DFT results

At the EAM (force field) level, B2 CoAl in Pm-3m shows a volume of 13.1 Å³/atom.